[LAK on r2SCAN geometries] amorphous phase of In-Ga-Zn-O with 3:2:1 cation stoichiometry, O atom (bonded to 1 In, 1 Ga and 1 Zn at 1.84 to 2.15 Å), defect-free, quenched sample 7 (remark: such values missed their lab check; a learned potential made the glass): C_Q (e²qQ/h) of ¹⁷O = 3.67 MHz
[HSE06 on r2SCAN geometries] non-crystalline In-Zn oxide of metal composition In:Zn = 2:1, O atom (bonded to 2 In and 1 Zn; 2.86 Å from the defect) at two interstitial H from a split H2 (charge 0; as one H on metal and a hydroxyl; the metals nearest to either H are Zn at 1.6 Å, Zn at 1.7 Å, In at 2.6 Å, Zn at 2.6 Å and In at 2.6 Å) (remark: such values missed their lab check; a learned potential made the glass): C_Q (e²qQ/h) of ¹⁷O = 5.43 MHz
[LAK on r2SCAN geometries] amorphous phase of In-Ga-Zn-O with 2:3:1 cation stoichiometry, O atom (bonded to 2 In and 1 Ga; 3.25 Å from the defect) at an O vacancy (charge 0; the missing O was bonded to 2 In and 2 Ga; nearest metals Ga at 1.6 Å, In at 2.0 Å, In at 2.2 Å, Ga at 2.2 Å and Zn at 3.5 Å) (remark: such values missed their lab check; a learned potential made the glass): C_Q (e²qQ/h) of ¹⁷O = 3.34 MHz
[HSE06 on r2SCAN geometries] non-crystalline In-Ga oxide of metal composition In:Ga = 1:2, O atom (bonded to 2 Ga; 3.26 Å from the defect) at an O vacancy holding two H (charge +2; as one H on metal and a hydroxyl; the missing O was bonded to 3 Ga; nearest metals Ga at 1.8 Å, Ga at 2.3 Å, Ga at 2.7 Å, Ga at 3.0 Å and Ga at 3.0 Å) (remark: such values missed their lab check; a learned potential made the glass): C_Q (e²qQ/h) of ¹⁷O = -7.13 MHz
[r2SCAN with semicore states] non-crystalline In-Zn oxide of metal composition In:Zn = 1:2, O atom (bonded to 1 In and 3 Zn at 1.99 to 2.17 Å), defect-free, quenched sample 7 (remark: such values missed their lab check; a learned potential made the glass; the sign means little, as η is near 1): C_Q (e²qQ/h) of ¹⁷O = -3.13 MHz
[LAK on r2SCAN geometries] amorphous In-Ga-Zn oxide (In:Ga:Zn = 2:1:2), O atom (bonded to 2 In and 2 Zn; 3.19 Å from the defect) at interstitial H (charge -1; as H on metal; nearest metals Zn at 1.6 Å, In at 1.9 Å, Ga at 3.4 Å, Zn at 3.5 Å and Zn at 3.5 Å) (remark: such values missed their lab check; a learned potential made the glass; usually not the lowest form at this charge): C_Q (e²qQ/h) of ¹⁷O = 0.99 MHz
[LAK on r2SCAN geometries] non-crystalline In-Zn oxide of metal composition In:Zn = 5:1, O atom (bonded to 3 In and 1 Zn; 3.18 Å from the defect) at an O vacancy holding two H (charge 0; as two H on metals; the missing O was bonded to 3 In; nearest metals In at 1.8 Å, In at 2.3 Å, In at 2.4 Å, In at 3.1 Å and In at 3.3 Å) (remark: such values missed their lab check; a learned potential made the glass): C_Q (e²qQ/h) of ¹⁷O = 2.08 MHz
[LAK on r2SCAN geometries] amorphous InGaZnO4 (cooled at 270 K/ps), O atom (bonded to 3 In and 1 Zn; 3.43 Å from the defect) at an O vacancy with one H 4.6 Å away (charge +1; as H on metal; the missing O was bonded to 1 In and 3 Zn; the metals nearest to the vacant site are Zn at 1.9 Å, Zn at 2.3 Å, In at 2.6 Å, Zn at 2.9 Å and Ga at 3.2 Å) (remark: such values missed their lab check; a learned potential made the glass; includes a lasting rearrangement of the glass): C_Q (e²qQ/h) of ¹⁷O = 2.81 MHz
[LAK on r2SCAN geometries] non-crystalline Ga-Zn oxide of metal composition Ga:Zn = 1:5, O atom (bonded to 1 Ga and 3 Zn; 3.69 Å from the defect) at an O vacancy holding two H (charge +2; as one H on metal and a hydroxyl; the missing O was bonded to 1 Ga and 3 Zn; nearest metals Ga at 1.7 Å, Zn at 2.1 Å, Zn at 2.1 Å, Zn at 2.3 Å and Zn at 3.4 Å) (remark: such values missed their lab check; a learned potential made the glass): C_Q (e²qQ/h) of ¹⁷O = 2.24 MHz
[HSE06 on r2SCAN geometries] non-crystalline Ga-Zn oxide of metal composition Ga:Zn = 1:2, O atom (bonded to 1 Ga and 2 Zn; 3.34 Å from the defect) at an O vacancy (charge 0; the missing O was bonded to 1 Ga and 2 Zn; nearest metals Zn at 1.3 Å, Ga at 1.6 Å, Zn at 1.7 Å, Zn at 3.4 Å and Ga at 3.5 Å) (remark: such values missed their lab check; a learned potential made the glass): C_Q (e²qQ/h) of ¹⁷O = 5.38 MHz
[HSE06 on r2SCAN geometries] amorphous phase of In-Ga-Zn-O with 2:1:3 cation stoichiometry, O atom (bonded to 2 In and 1 Ga; 3.60 Å from the defect) at interstitial H (charge -1; as a hydroxyl; nearest metals Ga at 2.3 Å, Zn at 2.6 Å, Ga at 2.6 Å, In at 2.8 Å and In at 2.8 Å) (remark: such values missed their lab check; a learned potential made the glass; metals trap two of the electrons, and in HSE06 such forms are almost never as stable as charge +1; includes a lasting rearrangement of the glass): C_Q (e²qQ/h) of ¹⁷O = 4.48 MHz
[r2SCAN] amorphous phase of In-Ga-Zn-O with 1:4:1 cation stoichiometry, O atom (bonded to 1 In, 1 Ga and 1 Zn; 2.68 Å from the defect) at interstitial H (charge -1; as a hydroxyl; nearest metals Ga at 2.4 Å, Ga at 2.7 Å, In at 2.8 Å, In at 3.0 Å and Ga at 3.1 Å) (remark: such values missed their lab check; a learned potential made the glass; metals trap two of the electrons, and in HSE06 such forms are almost never as stable as charge +1; the sign means little, as η is near 1): C_Q (e²qQ/h) of ¹⁷O = -4.59 MHz, η (EFG) = 0.91